Simulation summary

Within optB88-vdW//r2SCAN+rVV10, an inhibitor layer of (dimethylamino)trimethylsilane (bound by SiMe3(NMe2) → SiC4H12N* + CH3*) on bare amorphous Al2O3 surface (1.11 nm² supercell) (remark: r2SCAN+rVV10 missed its lab check on layers' densities and losses; one more molecule would fit; one patch of a glass that a learned potential made) is found to have a saturation coverage, until sites run out or further molecules gain over 0.6 eV less than the first of 0.9 molecules per nm².
Within r2SCAN+rVV10, an inhibitor layer of butanethiol (bound by BuSH → C4H9S* + ½ H2) on Ru(0001) with 1 ML of H in fcc hollow sites (1.57 nm² supercell) (remark: this method missed its lab check on layers' densities and losses; the full layer is unfavourable at 200 °C and 100 Pa; this layer may not form) is found to have a saturation coverage, until sites run out or further molecules gain over 0.5 eV less than the first of 4.4 molecules per nm².
Within rev-vdW-DF2//r2SCAN+rVV10, an inhibitor layer of benzaldehyde (bound by benzaldehyde → benzaldehyde*) on clean (100)-oriented TiN surface (1.78 nm² supercell) (remark: r2SCAN+rVV10 missed its lab check on layers' densities and losses; some of the full layer's molecules are radicals) is found to have a saturation coverage, until sites run out or further molecules gain over 0.5 eV less than the first of 2.8 molecules per nm².
Within r2SCAN+rVV10, an inhibitor layer of pyridine (bound by pyridine → pyridine*) on disordered RuO2 layer on Ru(0001), with 3.8 OH per nm² (a model of ruthenium's native oxide) (1.57 nm² cell) (remark: this method missed its lab check on layers' densities and losses; one more molecule would fit; one patch of a glass that a learned potential made) is found to have a saturation coverage, until sites run out or further molecules gain over 0.5 eV less than the first of 1.9 molecules per nm².
Within RPBE//r2SCAN+rVV10, an inhibitor layer of benzenethiol (bound by PhSH → C6H5S* + ½ H2) on bare W(110) (1.48 nm² cell) (remark: r2SCAN+rVV10 missed its lab check on layers' densities and losses) is found to have a saturation coverage, until sites run out or further molecules gain over 2.0 eV less than the first of 2.0 molecules per nm².
An inhibitor layer of (dimethylamino)trimethylsilane (bound by SiMe3(NMe2) → SiC5H14N* + ½ H2) on bare Ir(111) (1.59 nm² cell) was studied in RPBE//r2SCAN+rVV10 (remark: r2SCAN+rVV10 missed its lab check on layers' densities and losses), where its saturation coverage, until sites run out or further molecules gain over 0.8 eV less than the first equals 1.9 molecules per nm².
An inhibitor layer of aniline (bound by aniline + OH* → C6H6N* + H2O) on OH/H2O-terminated GaN(0001), with OH on 3/4 and H2O on 1/4 of the topmost Ga atoms (1.05 nm² supercell) was studied in optB88-vdW//r2SCAN+rVV10 (remark: r2SCAN+rVV10 missed its lab check on layers' densities and losses; sensitive to the site; some protons have moved; the slab has a lower form; this layer may not form), where its saturation coverage, until sites run out or further molecules gain over 0.5 eV less than the first equals 2.9 molecules per nm².
Within optB88-vdW//r2SCAN+rVV10, an inhibitor layer of (dimethylamino)dimethyl(3,3,3-trifluoropropyl)silane (bound by SiMe2(C2H4CF3)(NMe2) → SiC7H15NF3* + ½ H2) on bare Mo(110) (1.54 nm² cell) (remark: r2SCAN+rVV10 missed its lab check on layers' densities and losses) is found to have a saturation coverage, until sites run out or further molecules gain over 1.1 eV less than the first of 2.0 molecules per nm².
Within RPBE//r2SCAN+rVV10, an inhibitor layer of ethanol (bound by EtOH → C2H5O* + ½ H2) on bare cubic TaN(100), distorted (1.54 nm² cell) (remark: r2SCAN+rVV10 missed its lab check on layers' densities and losses; its electronic state is in doubt) is found to have a saturation coverage, until sites run out or further molecules gain over 0.9 eV less than the first of 6.5 molecules per nm².
Within r2SCAN+rVV10, an inhibitor layer of (dimethylamino)trimethylsilane (bound by SiMe3(NMe2) + H* → SiC3H9* + C2H7N) on amorphous Ta2O5 surface with an OH density of 4.7 nm⁻² (1.27 nm² supercell) (remark: this method missed its lab check on layers' densities and losses; one patch of a glass that a learned potential made; the slab has a lower form) is found to have a saturation coverage, until sites run out or further molecules gain over 0.7 eV less than the first of 3.9 molecules per nm².
Within optB88-vdW//r2SCAN+rVV10, an inhibitor layer of butanethiol (bound by BuSH → C4H9S* + ½ H2) on clean Ta(110) surface (1.23 nm² supercell) (remark: r2SCAN+rVV10 missed its lab check on layers' densities and losses) is found to have a saturation coverage, until sites run out or further molecules gain over 2.0 eV less than the first of 6.5 molecules per nm².
An inhibitor layer of trimethoxy(propyl)silane (bound by Si(nPr)(OMe)3 + H* → SiC5H13O2* + CH4O) on amorphous WO3 with 4.1 OH/nm² (model of the native oxide on W) (1.46 nm² supercell) was studied in ωB97M-V//r2SCAN+rVV10 (remark: r2SCAN+rVV10 missed its lab check on layers' densities and losses; one patch of a glass that a learned potential made), where its saturation coverage, until sites run out or further molecules gain over 0.5 eV less than the first equals 2.0 molecules per nm².